Calculations on GeMnSe4 (C2/m) with optPBE-vdW yield a cell volume per atom of 22.8 Å³ per atom.
Calculations on MnPtSe3S (Pm) (spins parallel) with HSE yield a largest single-site spin moment (m_max) of 3.684 μB.
Calculations on MnRu (Imma) (fixed VRu cell) with r²SCAN yield an electronic DOS in a window of about ±0.2 eV centered on the Fermi energy of 0.716 states/eV per atom, a mean magnitude of the group velocity on the Fermi surface of 3.643 10⁵ m/s, a spin polarisation near the Fermi level of 15.70 % and a largest single-site spin moment (m_max) of 3.553 μB.
Calculations on ordered Ba0.5Sr0.5Co2P4 (P4/mmm) with LAK yield a calculated band gap of 0.00 eV.
Calculations on PbCO3 (Pmmn) with r²SCAN yield an electron band mass of 1.83 m0.
Calculations on SiO2 (I41/amd) (starting from the anatase phase) with optB86b-vdW (remark: doubtful: it includes the strain energy of another functional's geometry) yield a ΔE (vs. I41/amd phase) of 75.48 meV/atom.
Experimentally, Li3N (P6/mmm) has a band gap of 2.2 eV (300 K). Calculations on Li3N (P6/mmm) with B1WC yield a calculated band gap of 2.07 eV.
With r²SCAN, we obtain for PbTi2HfO6 (Fm-3m) (at 8 GPa) (remark: doubtful) an electronic DOS in a window of about ±0.2 eV centered on the Fermi energy of 0.365 states/eV per atom and a largest single-site spin moment (m_max) of 0.908 μB.
With GW (G0W0@HSE06), we obtain for ZrPt2Se6 (C2/m) ((001) biaxial strain, ε = -2.4%) a calculated minimum direct band gap of 1.295 eV.
Calculations on CaMnF6 (R-3) with r2SCAN+SOC yield a largest single-site spin moment (m_max) of 2.767 μB and a largest magnitude of the atomic orbital moment μL of 0.018 μB.
With HSE, we obtain for KBaP (F-43m) a strong-absorption edge at α = 10 × 10⁴ cm⁻¹ of 2.673 eV, a R(589 nm) of 21.48 %, a real part of the complex refractive index at 589 nm of 2.727, an extinction coefficient κ (λ = 589 nm) of 0.041 and an extinction coefficient κ (λ = 193 nm) of 1.305.
Calculations on V5W3Pd4 (I4mm) (I4mm chemical order, 67% hetero-pairs) with PET-OMat-S (machine-learned potential) yield an enthalpy of formation of -0.07 eV per atom.
With HSE, we obtain for Cr2NbWN4 (P3m1) an electronic DOS in a window of about ±0.2 eV centered on the Fermi energy of 0.213 states/eV per atom.
With r²SCAN, we obtain for CTe2 (Pbcn) (+2.4% biaxial strain parallel to (001), zero out-of-plane strain) a calculated band gap of 1.37 eV.
Calculations on BaSrHfS4 (Cmmm) with r²SCAN (remark: doubtful) yield an electron band mass of 0.27 m0.
In the lab, unstrained ZrTe5 (Cmcm) shows an optical gap of 0.07 eV (single crystal, sample B, sample-dependent absorption onset, optical conductivity). Calculations on ZrTe5 (Cmcm) (-1.5% uniaxial strain along [001]) with revPBE0 yield a calculated minimum direct band gap of 0.539 eV.